First-principles data

| Crystal | Space group | System | Method | Remark | Result |
|---|---|---|---|---|---|
| trigonal Mg2ZnO3 | #164 | -1% [0001] uniaxial strain | HSE06@PBE | - | calculated Eg 4.8 eV |
| orthorhombic AgCuAu2Sn2 | #71 | +1.5% [001] uniaxial strain | PBE+rVV10L | - | calculated Eg 0.0 eV |
| ScGa2AlO6 | P4/mmm | at 3 GPa | GGA-PBEsol | - | a 3.793 angstrom; cell length c 7.735 angstrom; density 4.587 g/cm^3; mean nearest-neighbor separation 1.979 angstrom; minimum first-shell coordination distance d_min of Sc 1.896 angstrom; longest Sc bond length in the first coordination shell 2.073 angstrom |
| monoclinic ordered Cd0.5Zn0.5O | #8 | - | GGA-PBE | - | a 12.64 angstrom; lattice constant b 3.444 angstrom; cell length c 8.289 angstrom; density 5.972 g/cm^3; mean nearest-neighbor separation 2.071 angstrom; cell angle beta (conventional cell) 104.2 deg |
| monoclinic HfS3 | #11 | - | PBE+D3(BJ) | - | hole effective mass (harmonic mean over directions) 0.663 m_0 |
| tetragonal NaGdGa6 | #123 | - | r2SCAN+D3(BJ) | - | volume 19 A^3/atom |
| rhombohedral SnBiSbS4 | #160 | in the SnBiSbSe4 lattice | rev-vdW-DF2 | - | calculated Eg 0.0 eV |
| hexagonal LaPt5 | #191 | - | MACE-MPA-0 (machine-learned potential) | - | ΔHf -0.8 eV atom⁻¹ |
| Li2BiAsO6 | R3 | - | GGA-PBEsol | doubtful | hole effective mass (harmonic mean over directions) 3.247 m_0 |
| cubic FeAl | #221 | - | LDA | - | net magnetization 0.3 μB per atom |
| trigonal Ga2AlAs2Sb | #156 | uniaxial [11-20] strain of +1.5%, laterally clamped | PET-OMat-S (machine-learned potential) | - | lowest Γ-point phonon frequency excluding acoustic modes (imaginary reported as negative) 46.72 1/cm |
| rhombohedral SnHfGe2 | #160 | - | PET-OMAD-S (machine-learned potential) | without LO-TO splitting | highest phonon wavenumber at q = 0 (without LO–TO splitting) 245 1/cm |